Relaxed structures from a DFT study of W substituting for Si at the (101) twin boundary in MnP-type NiSi

They can include metastable forms and reference structures, such as a clean host or a free molecule. Learned potentials proposed many of the starting structures, and made any amorphous part.

A periodic cell (Ni112Si111W), relaxed in r2SCAN with the first 40 atoms held:
224
Lattice="6.6893 7.5588 0 -6.6893 7.5588 0 0 0 26.6576" pbc="T T T"
Si -4.18 5.128 0.208
Si 2.509 5.129 0.208
Si -0.836 4.463 0.3
Ni -2.244 6.385 0.345
Ni 0.572 6.385 0.345
Ni 4.445 6.385 0.345
Si -0.836 12.023 0.3
Ni 0.572 13.943 0.345
Ni -2.636 4.137 1.7
Ni 0.964 4.137 1.699
Ni -2.636 11.696 1.7
Ni 0.964 11.696 1.699
Si 0.841 1.821 1.822
Ni -4.182 7.773 1.778
Ni 2.507 7.773 1.778
Si -2.514 9.378 1.822
Si 0.841 9.38 1.822
Si 4.175 9.378 1.822
Ni -0.835 7.816 1.908
Ni 5.854 7.816 1.908
Ni -0.835 4.036 24.75
Ni -0.835 11.595 24.75
Si -2.514 5.599 24.836
Si 0.841 5.6 24.835
Si 4.175 5.599 24.836
Si 0.841 13.159 24.835
Ni 2.507 3.994 24.88
Ni 2.507 11.553 24.88
Ni -5.725 7.917 24.958
Ni -2.636 7.916 24.958
Ni 0.964 7.916 24.958
Ni 4.053 7.916 24.958
Ni -2.244 2.605 26.313
Ni 0.572 2.605 26.313
Ni -2.244 10.165 26.313
Ni 0.572 10.164 26.313
Si -0.836 8.243 26.357
Si 5.853 8.243 26.357
Si -4.18 8.908 26.449
Si 2.509 8.908 26.449
Si -2.501 6.305 2.581
Si 0.834 6.301 2.585
Si 4.18 6.302 2.587
Si 0.826 13.862 2.582
Si -0.838 4.368 3.184
Si -0.834 11.927 3.187
Si 2.507 4.398 3.332
Si 2.507 11.968 3.305
Si -4.182 8.877 3.823
Si 2.506 8.854 3.821
Si -0.833 1.301 3.888
Si -0.84 8.861 3.888
Ni -2.509 2.862 4.009
Ni 0.825 2.872 4.041
Ni -2.5 10.431 4.041
Ni 0.833 10.423 4.012
Ni -4.183 6.621 4.123
Ni -0.834 6.575 4.138
Ni 2.504 6.599 4.141
Ni -0.839 14.135 4.139
Ni 0.848 8.204 5.442
Ni 4.167 8.198 5.435
Ni -0.858 4.36 5.485
Ni -5.827 8.243 5.471
Ni -2.53 8.242 5.464
Ni -0.809 11.925 5.489
Ni 2.507 11.93 5.525
Ni 2.504 4.366 5.577
Si 0.831 5.947 5.709
Si 4.183 5.937 5.695
Si -2.525 5.968 5.659
Si 0.855 13.536 5.674
Si 0.821 2.884 6.333
Si -2.494 10.442 6.326
Si 0.867 10.392 6.276
Si 4.147 10.382 6.264
Si -0.827 8.492 7.02
Si 2.505 8.454 7.04
Si 5.849 8.482 7.016
Si -4.18 8.558 7.055
Si -4.18 5.388 7.646
Si -0.924 5.407 7.551
Si -0.748 12.973 7.561
Si 2.498 5.424 7.7
Ni -0.923 3.107 7.837
Ni -5.809 7.008 7.824
Ni -2.548 7.012 7.773
Ni 0.793 6.971 7.827
Ni 4.211 6.969 7.787
Ni -0.768 10.676 7.842
Ni 2.518 10.689 7.864
Ni 2.518 3.186 7.964
Ni 0.553 4.747 9.141
Ni -2.239 12.294 9.14
Ni -2.496 4.736 9.202
Ni 0.839 12.337 9.199
Ni 2.494 8.424 9.31
Ni -4.17 8.545 9.327
Ni -0.84 8.494 9.312
Ni 5.849 8.47 9.303
Si 0.792 2.502 9.45
Si 0.863 10.03 9.449
Si 4.149 10.019 9.498
Si -2.479 10.1 9.552
Si 4.224 6.925 10.044
Si -2.522 6.963 9.999
Si -5.812 7.013 10.133
Si 0.757 6.962 10.158
W 2.49 4.958 10.497
Si -4.172 5.074 10.755
Si -0.917 5.071 10.816
Si -0.751 12.629 10.802
Ni 0.887 11.074 11.432
Si -0.902 1.924 11.508
Ni 0.701 3.528 11.452
Si -0.804 9.528 11.534
Si 2.51 9.465 11.5
Si -4.178 9.663 11.515
Ni -2.551 3.539 11.565
Ni 2.588 7.146 11.614
Ni -4.024 7.268 11.63
Ni -2.406 11.173 11.644
Ni -1.024 7.229 11.664
Ni 5.787 7.204 11.651
Ni 2.186 4.896 12.949
Ni -0.622 4.957 13.027
Si 4.173 6.055 13.012
Si 0.809 6.844 13.034
Si -5.806 6.896 13.036
Ni -0.493 12.508 13.019
Ni 2.249 12.518 12.999
Si -2.539 6.236 13.15
Si -2.478 9.93 13.585
Si 4.168 9.921 13.552
Si 0.867 10.638 13.647
Ni -0.555 1.172 13.675
Si 0.798 3.1 13.671
Ni -0.539 8.717 13.694
Ni 2.228 8.694 13.668
Ni -4.454 8.785 13.667
Ni -1.001 3.417 15.042
Ni 2.62 3.417 15.04
Ni 4.171 7.305 15.025
Ni -0.936 10.979 15.039
Ni 2.662 10.974 15.036
Si 2.512 5.715 15.132
Ni -2.511 7.374 15.118
Si -4.173 5.742 15.166
Si -0.855 5.744 15.18
Ni -5.847 7.311 15.239
Ni 0.849 7.279 15.242
Si -0.838 13.296 15.161
Si -0.853 1.237 15.907
Si -4.191 8.823 15.924
Si -0.815 8.814 15.927
Si 2.518 8.798 15.904
Si 0.815 3.193 16.527
Si 0.858 10.747 16.528
Si -2.501 10.72 16.637
Si -2.514 3.138 16.668
Si 4.181 6.253 17.129
Si 0.84 6.247 17.223
Si -2.51 6.271 17.167
Si 0.837 13.82 17.216
Ni -0.843 4.696 17.367
Ni 2.508 4.688 17.353
Ni -0.824 12.254 17.354
Ni 2.51 12.26 17.363
Ni 0.822 0.987 17.47
Ni -2.503 8.519 17.468
Ni 0.851 8.537 17.471
Ni 4.18 8.493 17.464
Ni 0.828 3.196 18.833
Ni -4.179 6.912 18.789
Ni -0.838 6.906 18.793
Ni 2.521 6.905 18.783
Ni 5.841 6.904 18.787
Ni 0.841 10.755 18.833
Ni -2.512 3.201 18.887
Ni -2.504 10.754 18.869
Si -0.841 1.606 19.027
Si -4.186 9.178 19.006
Si -0.829 9.166 19.021
Si 2.51 9.17 19.015
Si -0.833 4.705 19.638
Si 2.509 4.704 19.621
Si -0.833 12.261 19.628
Si 2.504 12.273 19.632
Si -5.862 6.637 20.358
Si -2.505 6.633 20.364
Si 0.839 6.635 20.357
Si 4.183 6.625 20.363
Si 0.835 2.171 20.965
Si -2.506 9.72 20.976
Si 0.837 9.73 20.967
Si 4.182 9.722 20.984
Ni -4.182 8.141 21.113
Ni 2.509 8.139 21.117
Ni -2.515 4.43 21.205
Ni 0.846 4.431 21.198
Ni -0.831 8.142 21.155
Ni 5.853 8.141 21.157
Ni -2.513 11.984 21.202
Ni 0.84 11.991 21.199
Ni -0.835 2.793 22.519
Ni -4.182 10.386 22.524
Ni -0.836 10.351 22.519
Ni 2.506 10.387 22.526
Ni -5.861 6.643 22.63
Ni -2.504 6.642 22.631
Ni 0.833 6.643 22.63
Ni 4.185 6.642 22.631
Si -4.183 5.081 22.83
Si -0.835 5.079 22.773
Si 2.509 5.078 22.829
Si -0.838 12.637 22.773
Si -4.182 8.179 23.341
Si 2.508 8.181 23.344
Si -0.836 8.145 23.463
Si 5.853 8.146 23.465
Si 0.833 2.522 24.073
Si -2.506 10.081 24.072
Si 0.831 10.081 24.074
Si 4.184 10.083 24.074

A periodic cell (Ni112Si111W), relaxed in r2SCAN with the first 40 atoms held:
224
Lattice="6.6893 7.5588 0 -6.6893 7.5588 0 0 0 26.6576" pbc="T T T"
Si -4.18 5.128 0.208
Si 2.509 5.129 0.208
Si -0.836 4.463 0.3
Ni -2.244 6.385 0.345
Ni 0.572 6.385 0.345
Ni 4.445 6.385 0.345
Si -0.836 12.023 0.3
Ni 0.572 13.943 0.345
Ni -2.636 4.137 1.7
Ni 0.964 4.137 1.699
Ni -2.636 11.696 1.7
Ni 0.964 11.696 1.699
Si 0.841 1.821 1.822
Ni -4.182 7.773 1.778
Ni 2.507 7.773 1.778
Si -2.514 9.378 1.822
Si 0.841 9.38 1.822
Si 4.175 9.378 1.822
Ni -0.835 7.816 1.908
Ni 5.854 7.816 1.908
Ni -0.835 4.036 24.75
Ni -0.835 11.595 24.75
Si -2.514 5.599 24.836
Si 0.841 5.6 24.835
Si 4.175 5.599 24.836
Si 0.841 13.159 24.835
Ni 2.507 3.994 24.88
Ni 2.507 11.553 24.88
Ni -5.725 7.917 24.958
Ni -2.636 7.916 24.958
Ni 0.964 7.916 24.958
Ni 4.053 7.916 24.958
Ni -2.244 2.605 26.313
Ni 0.572 2.605 26.313
Ni -2.244 10.165 26.313
Ni 0.572 10.164 26.313
Si -0.836 8.243 26.357
Si 5.853 8.243 26.357
Si -4.18 8.908 26.449
Si 2.509 8.908 26.449
Si -2.506 6.302 2.584
Si 0.835 6.301 2.586
Si 4.183 6.299 2.585
Si 0.828 13.86 2.585
Si -0.838 4.365 3.189
Si -0.837 11.921 3.199
Si 2.508 4.396 3.32
Si 2.509 11.96 3.312
Si -4.183 8.861 3.829
Si 2.508 8.851 3.828
Si -0.839 1.292 3.885
Si -0.835 8.858 3.887
Ni -2.506 2.856 4.021
Ni 0.824 2.86 4.028
Ni -2.504 10.422 4.03
Ni 0.835 10.418 4.029
Ni -4.184 6.608 4.128
Ni -0.836 6.571 4.135
Ni 2.512 6.601 4.138
Ni -0.842 14.124 4.143
Ni -0.842 4.353 5.494
Ni -5.85 8.2 5.456
Ni -2.515 8.212 5.454
Ni 0.846 8.199 5.456
Ni 4.176 8.19 5.461
Ni -0.834 11.917 5.51
Ni 2.514 11.91 5.537
Ni 2.51 4.358 5.551
Si 0.832 5.932 5.673
Si 4.183 5.942 5.713
Si -2.508 5.953 5.679
Si 0.84 13.492 5.673
Si -2.506 2.83 6.282
Si 0.814 2.841 6.298
Si -2.506 10.412 6.306
Si 0.852 10.398 6.299
Si -4.175 8.488 7.027
Si -0.843 8.482 7.021
Si 2.519 8.464 7.039
Si 5.844 8.459 7.034
Si -4.145 5.379 7.627
Si -0.873 5.37 7.612
Si 2.479 5.385 7.67
Si -0.808 12.935 7.654
Ni -5.832 6.963 7.776
Ni -2.508 6.979 7.833
Ni 0.808 6.963 7.775
Ni -0.87 3.099 7.866
Ni 2.479 3.117 7.864
Ni 4.182 6.949 7.894
Ni -0.808 10.672 7.859
Ni 2.542 10.661 7.87
Ni -2.505 12.261 9.097
Ni -2.506 4.744 9.204
Ni 0.74 4.714 9.178
Ni 0.929 12.272 9.179
Ni 2.494 8.428 9.31
Ni 5.866 8.427 9.31
Ni -4.18 8.485 9.307
Ni -0.836 8.485 9.306
Si -2.508 10.022 9.436
Si 0.815 2.474 9.487
Si 0.856 10.033 9.488
Si 4.18 9.954 9.483
Si -5.839 6.923 10
Si 0.819 6.924 9.999
Si -2.508 6.988 10.147
W 4.184 6.739 10.441
Si 2.397 4.989 10.697
Si -0.725 12.546 10.698
Si -4.136 5.054 10.775
Si -0.88 5.053 10.776
Ni -2.509 3.5 11.442
Ni -2.51 11.179 11.374
Si -0.836 1.945 11.501
Si 2.508 9.504 11.501
Si -4.189 9.564 11.501
Si -0.829 9.565 11.502
Ni 0.797 3.573 11.564
Ni -4.328 7.22 11.644
Ni -0.689 7.221 11.645
Ni 0.876 11.133 11.565
Ni 2.182 7.245 11.743
Ni 6.181 7.245 11.746
Ni -3.86 4.952 13.011
Ni -1.157 4.953 13.011
Ni 2.79 5.008 12.958
Si -2.509 6.914 13.017
Ni -1.121 12.568 12.958
Si 4.18 6.97 13.051
Si 0.778 6.107 13.164
Si 0.895 13.663 13.164
Si 0.84 2.412 13.549
Si 0.834 9.97 13.55
Si -2.51 10.706 13.602
Si -2.509 3.097 13.668
Ni -3.885 8.781 13.663
Ni -1.133 8.781 13.663
Ni 2.769 8.77 13.711
Ni 5.592 8.771 13.711
Ni -0.699 3.441 15.048
Ni 2.387 3.453 15.017
Ni -0.716 11.011 15.017
Ni 2.372 10.999 15.048
Si 2.506 5.767 15.148
Ni -5.846 7.361 15.096
Ni 0.826 7.362 15.097
Si -4.176 5.756 15.172
Si -0.843 5.755 15.174
Ni -2.509 7.323 15.235
Si -0.836 13.324 15.15
Ni 4.181 7.329 15.251
Si -0.825 1.278 15.94
Si -4.174 8.841 15.905
Si -0.844 8.841 15.905
Si 2.498 8.836 15.941
Si -2.508 3.212 16.525
Si -2.508 10.778 16.519
Si 0.851 3.18 16.649
Si 0.821 10.738 16.648
Si -2.508 6.282 17.221
Si 0.835 6.285 17.161
Si 4.182 6.281 17.225
Si 0.836 13.844 17.161
Ni -0.837 4.716 17.356
Ni 2.514 4.721 17.354
Ni -0.841 12.279 17.354
Ni 2.51 12.275 17.356
Ni 0.85 0.973 17.469
Ni 0.82 8.532 17.469
Ni -2.507 8.57 17.464
Ni 4.183 8.564 17.474
Ni -2.509 3.213 18.83
Ni -4.185 6.927 18.787
Ni -0.834 6.924 18.792
Ni 2.499 6.929 18.786
Ni 5.861 6.926 18.791
Ni -2.509 10.775 18.83
Ni 0.838 3.217 18.877
Ni 0.83 10.776 18.877
Si -0.835 1.627 19.023
Si -4.176 9.192 19.015
Si -0.843 9.185 19.027
Si 2.504 9.194 19.01
Si -4.177 4.723 19.625
Si -0.84 4.717 19.63
Si 2.512 4.727 19.625
Si -0.84 12.279 19.63
Si -5.855 6.643 20.364
Si -2.506 6.647 20.361
Si 0.831 6.643 20.364
Si 4.183 6.652 20.358
Si 0.837 2.176 20.979
Si -2.507 9.744 20.966
Si 0.835 9.735 20.979
Si 4.182 9.742 20.964
Ni -4.178 8.153 21.115
Ni 2.509 8.153 21.113
Ni -2.514 4.443 21.199
Ni 0.842 4.441 21.202
Ni -0.838 8.154 21.156
Ni 5.854 8.154 21.154
Ni -2.514 12.004 21.197
Ni 0.842 12 21.202
Ni -0.839 2.798 22.519
Ni 2.509 2.834 22.525
Ni -0.839 10.357 22.519
Ni 2.509 10.392 22.524
Ni -5.859 6.648 22.631
Ni -2.505 6.648 22.633
Ni 0.83 6.649 22.631
Ni 4.185 6.649 22.631
Si -4.181 5.085 22.831
Si -0.837 5.084 22.775
Si 2.509 5.085 22.83
Si -0.837 12.644 22.775
Si -4.181 8.185 23.344
Si 2.509 8.185 23.342
Si -0.837 8.149 23.465
Si 5.852 8.149 23.463
Si 0.832 2.524 24.073
Si -2.506 10.083 24.075
Si 0.832 10.083 24.073
Si 4.183 10.083 24.074

A periodic cell (Ni112Si111W), relaxed in r2SCAN with the first 40 atoms held:
224
Lattice="6.6893 7.5588 0 -6.6893 7.5588 0 0 0 26.6576" pbc="T T T"
Si -4.18 5.128 0.208
Si 2.509 5.129 0.208
Si -0.836 4.463 0.3
Ni -2.244 6.385 0.345
Ni 0.572 6.385 0.345
Ni 4.445 6.385 0.345
Si -0.836 12.023 0.3
Ni 0.572 13.943 0.345
Ni -2.636 4.137 1.7
Ni 0.964 4.137 1.699
Ni -2.636 11.696 1.7
Ni 0.964 11.696 1.699
Si 0.841 1.821 1.822
Ni -4.182 7.773 1.778
Ni 2.507 7.773 1.778
Si -2.514 9.378 1.822
Si 0.841 9.38 1.822
Si 4.175 9.378 1.822
Ni -0.835 7.816 1.908
Ni 5.854 7.816 1.908
Ni -0.835 4.036 24.75
Ni -0.835 11.595 24.75
Si -2.514 5.599 24.836
Si 0.841 5.6 24.835
Si 4.175 5.599 24.836
Si 0.841 13.159 24.835
Ni 2.507 3.994 24.88
Ni 2.507 11.553 24.88
Ni -5.725 7.917 24.958
Ni -2.636 7.916 24.958
Ni 0.964 7.916 24.958
Ni 4.053 7.916 24.958
Ni -2.244 2.605 26.313
Ni 0.572 2.605 26.313
Ni -2.244 10.165 26.313
Ni 0.572 10.164 26.313
Si -0.836 8.243 26.357
Si 5.853 8.243 26.357
Si -4.18 8.908 26.449
Si 2.509 8.908 26.449
Si -2.507 6.304 2.582
Si 0.834 6.302 2.584
Si 4.183 6.303 2.586
Si 0.829 13.861 2.585
Si -0.836 4.369 3.189
Si -0.836 11.927 3.197
Si 2.507 4.404 3.317
Si 2.507 11.964 3.312
Si -4.184 8.864 3.825
Si 2.508 8.861 3.829
Si -0.838 1.302 3.885
Si -0.835 8.864 3.881
Ni -2.505 2.867 4.022
Ni 0.828 2.866 4.026
Ni -2.506 10.428 4.023
Ni 0.832 10.425 4.026
Ni -4.183 6.61 4.128
Ni -0.838 6.575 4.134
Ni 2.508 6.61 4.137
Ni -0.839 14.134 4.143
Ni -2.514 8.218 5.444
Ni -0.836 4.364 5.495
Ni 2.506 4.376 5.547
Ni -5.846 8.218 5.46
Ni 0.84 8.218 5.46
Ni 4.175 8.212 5.456
Ni -0.833 11.934 5.507
Ni 2.509 11.922 5.537
Si -2.507 5.948 5.673
Si 0.828 5.956 5.685
Si 4.183 5.958 5.704
Si 0.842 13.515 5.685
Si -2.506 2.852 6.29
Si 0.832 2.864 6.298
Si -2.508 10.427 6.286
Si 0.832 10.423 6.299
Si -4.176 8.509 7.021
Si -0.843 8.503 7.016
Si 2.51 8.486 7.034
Si 5.85 8.481 7.029
Si -4.182 5.391 7.644
Si -0.84 5.384 7.629
Si -0.836 12.969 7.645
Si 2.503 5.418 7.656
Ni -5.838 6.991 7.807
Ni -2.511 6.987 7.765
Ni 0.814 6.991 7.806
Ni 4.18 6.979 7.838
Ni -0.844 3.126 7.865
Ni 2.518 3.152 7.864
Ni -0.85 10.707 7.859
Ni 2.513 10.687 7.869
Ni -2.507 4.723 9.186
Ni 0.838 4.779 9.187
Ni 4.181 4.785 9.212
Ni 0.831 12.338 9.187
Ni -4.134 8.515 9.287
Ni -0.885 8.514 9.286
Ni 2.499 8.48 9.296
Ni 5.862 8.479 9.296
Si 0.845 2.482 9.427
Si 0.824 10.04 9.426
Si 4.18 10.026 9.481
Si -2.51 10.117 9.527
Si -2.509 6.928 9.991
Si -5.759 6.996 10.08
Si 0.739 6.998 10.079
Si 4.18 6.973 10.143
Si -4.171 5.046 10.74
Si -0.847 5.048 10.741
Si 2.493 5.075 10.778
Si -0.823 12.634 10.778
Ni 0.807 3.527 11.403
Ni 0.861 11.085 11.403
Si -0.818 1.953 11.499
Ni -2.509 3.534 11.527
Si 2.486 9.514 11.499
Si -4.172 9.562 11.511
Si -0.849 9.562 11.51
Ni -4.015 7.229 11.629
Ni -1.005 7.23 11.63
Ni 2.433 7.241 11.568
Ni 5.926 7.239 11.57
Ni -2.51 11.235 11.581
Ni -0.62 4.916 12.984
Ni 2.085 4.941 13.005
W 4.178 6.253 12.997
Ni -0.414 12.501 13.005
Ni 2.29 12.475 12.983
Si -2.511 6.24 13.14
Si -5.776 6.859 13.07
Si 0.758 6.859 13.07
Si 4.181 9.979 13.504
Si -2.509 10.078 13.539
Si 0.794 3.029 13.612
Si 0.878 10.588 13.612
Ni -0.632 1.089 13.678
Ni 2.304 8.647 13.678
Ni -4.399 8.752 13.679
Ni -0.619 8.753 13.679
Ni -0.992 3.385 15.026
Ni 2.599 3.438 15.036
Ni 2.663 10.943 15.028
Ni -0.928 10.997 15.034
Si 2.484 5.771 15.126
Ni -2.509 7.34 15.138
Ni 4.179 7.33 15.139
Si -0.816 13.329 15.126
Si -4.154 5.71 15.153
Si -0.866 5.708 15.155
Ni -5.79 7.317 15.255
Ni 0.77 7.317 15.255
Si -0.825 1.235 15.924
Si -4.166 8.845 15.927
Si -0.851 8.846 15.927
Si 2.497 8.793 15.925
Si 0.815 3.192 16.526
Si 0.856 10.751 16.526
Si -2.508 10.741 16.632
Si -2.507 3.138 16.66
Si 4.181 6.244 17.199
Si -2.508 6.261 17.185
Si 0.822 6.26 17.216
Si 0.849 13.818 17.215
Ni 2.49 4.706 17.343
Ni -0.818 12.264 17.343
Ni -0.835 4.686 17.364
Ni 2.508 12.246 17.363
Ni 0.843 0.986 17.472
Ni -2.507 8.524 17.474
Ni 0.827 8.545 17.472
Ni 4.182 8.489 17.465
Ni 0.83 3.196 18.833
Ni -4.178 6.913 18.792
Ni -0.841 6.91 18.797
Ni 2.503 6.906 18.791
Ni 5.856 6.903 18.795
Ni 0.837 10.756 18.833
Ni -2.509 3.194 18.878
Ni -2.509 10.76 18.871
Si -0.836 1.603 19.023
Si -4.184 9.179 19.016
Si -0.836 9.172 19.029
Si 2.506 9.169 19.01
Si -0.836 4.702 19.635
Si 2.503 4.704 19.621
Si -0.831 12.258 19.625
Si 2.508 12.267 19.629
Si -5.855 6.635 20.364
Si -2.507 6.63 20.365
Si 0.831 6.635 20.364
Si 4.183 6.631 20.36
Si 0.835 2.171 20.968
Si -2.507 9.725 20.979
Si 0.837 9.73 20.968
Si 4.182 9.72 20.978
Ni -4.18 8.142 21.117
Ni 2.508 8.14 21.117
Ni -2.514 4.429 21.206
Ni 0.841 4.432 21.199
Ni -0.835 8.143 21.158
Ni 5.856 8.141 21.158
Ni -2.514 11.989 21.199
Ni 0.843 11.99 21.199
Ni -0.838 2.792 22.519
Ni -4.183 10.387 22.525
Ni -0.836 10.351 22.519
Ni 2.507 10.387 22.525
Ni -5.859 6.641 22.632
Ni -2.505 6.642 22.632
Ni 0.829 6.642 22.633
Ni 4.185 6.641 22.63
Si -4.182 5.08 22.831
Si -0.837 5.079 22.775
Si 2.508 5.079 22.828
Si -0.837 12.637 22.772
Si -4.182 8.181 23.344
Si 2.508 8.18 23.343
Si -0.836 8.146 23.465
Si 5.853 8.145 23.465
Si 0.832 2.522 24.073
Si -2.506 10.082 24.074
Si 0.832 10.08 24.073
Si 4.183 10.082 24.074

A slab (Ni112Si111W), relaxed in r2SCAN with the first 40 atoms held:
224
Lattice="6.6893 7.5588 0 -6.6893 7.5588 0 0 0 38.27" pbc="T T F"
Ni -0.835 4.032 16.086
Ni -0.835 11.591 16.086
Ni 2.51 3.987 16.232
Si -2.513 5.596 16.167
Si 0.843 5.596 16.166
Si 4.176 5.596 16.167
Ni 2.51 11.546 16.232
Si 0.843 13.155 16.166
Ni -5.717 7.916 16.297
Ni -2.641 7.917 16.297
Ni 0.972 7.916 16.297
Ni 4.048 7.916 16.297
Ni -2.233 2.606 17.647
Ni 0.563 2.605 17.648
Ni -2.233 10.165 17.647
Ni 0.563 10.163 17.648
Si -0.835 8.24 17.679
Si 5.854 8.24 17.679
Si -4.179 8.942 17.774
Si 2.51 8.942 17.774
Si -4.178 5.164 18.203
Si 2.511 5.164 18.203
Si -0.835 4.461 18.295
Ni -2.232 6.383 18.331
Ni 0.562 6.382 18.329
Ni 4.457 6.383 18.331
Si -0.835 12.02 18.295
Ni 0.562 13.941 18.329
Ni -2.638 4.144 19.686
Ni 0.971 4.143 19.681
Ni -2.638 11.704 19.686
Ni 0.971 11.702 19.681
Si 0.845 1.825 19.814
Ni -4.18 7.777 19.752
Ni 2.509 7.777 19.752
Si -2.514 9.383 19.81
Si 0.845 9.383 19.814
Si 4.175 9.383 19.81
Ni -0.833 7.823 19.89
Ni 5.856 7.823 19.89
Ni -0.835 3.483 6.493
Ni 2.509 3.48 6.497
Si -4.18 5.72 6.548
Si 2.511 5.721 6.549
Ni -5.849 7.279 6.548
Ni -2.512 7.28 6.549
Ni 0.842 7.279 6.548
Ni 4.18 7.279 6.549
Ni -0.835 11.04 6.493
Ni 2.509 11.039 6.497
Si -0.836 5.726 6.551
Si -0.835 13.283 6.55
Si -0.835 1.274 7.085
Si -4.181 8.832 7.094
Si -0.836 8.831 7.086
Si 2.51 8.832 7.095
Si -2.506 3.148 7.88
Si 0.835 3.147 7.88
Si -2.506 10.706 7.88
Si 0.835 10.706 7.88
Si -2.507 6.268 8.539
Si 0.837 6.268 8.538
Si 4.184 6.268 8.539
Si 0.836 13.827 8.539
Ni -0.835 4.716 8.748
Ni 2.51 4.717 8.748
Ni -0.835 12.275 8.749
Ni 2.509 12.275 8.748
Ni 0.831 0.975 8.788
Ni -2.503 8.533 8.788
Ni 0.832 8.533 8.788
Ni 4.188 8.533 8.788
Ni -4.18 6.922 10.15
Ni 2.51 6.922 10.15
Ni -2.508 3.211 10.178
Ni 0.836 3.211 10.178
Ni -0.835 6.919 10.156
Ni 5.854 6.919 10.156
Ni -2.508 10.77 10.178
Ni 0.836 10.77 10.178
Si -0.837 1.619 10.32
Si -4.181 9.183 10.303
Si -0.837 9.178 10.32
Si 2.509 9.183 10.303
Si -0.834 4.714 10.988
Si 2.511 4.719 10.983
Si -0.834 12.272 10.988
Si 2.511 12.278 10.983
Si -5.854 6.637 11.705
Si -2.505 6.638 11.705
Si 0.835 6.638 11.704
Si 4.184 6.638 11.705
Si 0.837 2.176 12.283
Si -2.505 9.734 12.283
Si 0.837 9.735 12.283
Si 4.184 9.734 12.283
Ni -4.18 8.157 12.445
Ni 2.51 8.157 12.445
Ni -0.834 8.156 12.487
Ni 5.856 8.156 12.488
Ni -2.512 4.43 12.55
Ni 0.845 4.431 12.551
Ni -2.512 11.989 12.551
Ni 0.845 11.99 12.551
Ni -0.836 2.787 13.849
Ni -0.836 10.346 13.848
Ni -4.18 10.383 13.854
Ni 2.509 10.383 13.854
Ni -5.858 6.643 13.975
Ni -2.504 6.643 13.975
Ni 0.832 6.643 13.975
Ni 4.186 6.643 13.975
Si -0.836 5.077 14.112
Si -0.836 12.636 14.112
Si -4.18 5.074 14.173
Si 2.509 5.074 14.173
Si -4.18 8.181 14.673
Si 2.51 8.181 14.673
Si -0.835 8.145 14.798
Si 5.854 8.145 14.798
Si 0.835 2.522 15.406
Si -2.506 10.081 15.405
Si 0.835 10.081 15.405
Si 4.183 10.08 15.405
Si -2.505 6.31 20.572
Si 0.836 6.307 20.569
Si 4.185 6.31 20.572
Si 0.832 13.866 20.569
Si -0.832 4.37 21.174
Si -0.835 11.931 21.178
Si 2.508 4.407 21.306
Si 2.507 11.967 21.303
Si -4.18 8.861 21.811
Si 2.508 8.862 21.809
Si -0.832 1.305 21.867
Si -0.837 8.864 21.87
Ni -2.503 2.868 22.004
Ni 0.836 2.868 22.01
Ni -2.506 10.425 22.014
Ni 0.831 10.428 22.007
Ni -4.185 6.612 22.123
Ni -0.831 6.576 22.124
Ni 2.508 6.612 22.124
Ni -0.834 14.136 22.126
Ni -5.845 8.217 23.447
Ni -2.513 8.218 23.441
Ni 0.843 8.22 23.445
Ni 4.178 8.212 23.43
Ni -0.827 4.371 23.481
Ni 2.508 4.372 23.538
Ni -0.828 11.931 23.482
Ni 2.503 11.938 23.532
Si 4.188 5.944 23.674
Si -2.505 5.952 23.661
Si 0.841 5.966 23.689
Si 0.83 13.521 23.694
Si -2.508 2.854 24.263
Si 0.841 2.859 24.282
Si -2.503 10.416 24.285
Si 0.826 10.423 24.281
Si -4.189 8.494 25.024
Si -0.824 8.505 25.017
Si 2.511 8.495 25.006
Si 5.854 8.493 25.005
Si -4.166 5.422 25.64
Si -0.827 5.41 25.591
Si -0.833 12.946 25.639
Si 2.483 5.402 25.659
Ni -0.847 3.146 25.828
Ni -5.863 6.989 25.827
Ni -2.489 7.01 25.76
Ni 0.832 6.992 25.84
Ni 4.182 6.984 25.751
Ni 2.519 10.711 25.835
Ni 2.513 3.137 25.86
Ni -0.848 10.695 25.852
Ni 4.159 4.705 27.166
Ni -2.451 4.76 27.17
Ni 0.756 4.794 27.208
Ni 0.873 12.368 27.181
Ni -4.234 8.481 27.296
Ni -0.808 8.503 27.307
Ni 2.548 8.458 27.265
Ni 5.844 8.467 27.282
Si 0.801 2.506 27.398
Si 0.885 10.044 27.382
Si 4.184 10.068 27.441
Si -2.519 10.024 27.521
Si 4.18 6.873 27.979
Si -2.485 6.994 27.983
Si -5.868 6.969 28.186
Si 0.783 7.041 28.209
Si 2.452 5.06 28.716
Si -4.069 5.172 28.734
Si -0.855 12.519 28.734
Si -0.877 5.046 28.831
Ni 1.127 11.197 29.326
Si -0.893 1.965 29.395
Ni 0.81 3.502 29.419
Si -4.264 9.51 29.437
Si 2.536 9.456 29.406
Ni -2.579 3.568 29.595
Ni 2.681 7.173 29.619
Ni 5.65 7.161 29.636
W -0.731 9.804 29.573
Ni -2.679 11.156 29.648
Ni -3.945 7.242 29.689
Ni -1.119 7.223 29.74
Si 4.171 5.785 30.905
Ni -0.45 12.486 30.913
Ni -0.442 4.97 31.024
Ni 2.089 5.02 30.962
Si -2.506 5.774 31.015
Si -5.917 6.934 31.044
Si 0.821 6.906 31.023
Ni 2.103 12.653 31.008
Si -2.539 9.004 31.161
Si 4.161 9.488 31.373
Ni -0.405 1.33 31.453
Ni 2.078 8.77 31.485
Ni -0.352 8.747 31.633
Ni -4.669 8.765 31.559
Si 0.911 10.691 31.58
Si 0.943 3.154 31.713
